Calculated properties

DD-PBE0 on HSE06 geometries predicts that Cl on O's site next to Ga on Al's site in alpha-Al2O3 in R-3c (charge +2, spin 1/2, about C1 symmetry, nucleus: O with 3 Al at 1.87 to 2.04 Å and 1 Ga at 2.11 Å, 2.64 Å from the atom with the most spin) has an isotropic ¹⁷O hyperfine coupling a of -4.28 MHz, an axial ¹⁷O hyperfine coupling b (A∥ = a + 2b) of -4.68 MHz and a net spin on the atom (in its Voronoi cell) of 0.024 electrons.
HSE06 on r2SCAN+rVV10 geometries gives polar orthorhombic (Pca21) ZrO2 with Ga on 6.25% of the cation sites and compensating vacancies on 1.56% of the O sites ((111) film at 0% biaxial strain, one quasi-random Zr30Ga2O63 cell, uniform polarization reversal through the tetragonal structure) (remark: not checked against measurements; the reversed state isn't stable) a barrier to reach the tetragonal phase of 10.4 meV per formula unit.
LAK on r2SCAN geometries predicts that a Zn atom (bonded to 4 O; 3.87 Å from the defect) at an O vacancy holding two H (charge 0; as two H on metals; the missing O was bonded to 2 In and 2 Zn; nearest metals In at 2.0 Å, Zn at 2.1 Å, Zn at 2.2 Å, In at 2.9 Å and Ga at 3.1 Å) in a-InGaZnO (In:Ga:Zn = 1:1:4) (remark: such values missed their lab check; a learned potential made the glass) has a quadrupole coupling C_Q of ⁶⁷Zn of 30.6 MHz.
HSE06-D3(BJ)//r2SCAN+rVV10 gives the reaction Al (adatom) + In (top layer) → Al (top layer) + In (adatom) (an adatom's exchange into the top layer) on clean InP(110) (1.47 nm² cell) (remark: not checked against measurements) a reverse barrier (largest rise from a minimum to a saddle) of 1.80 eV.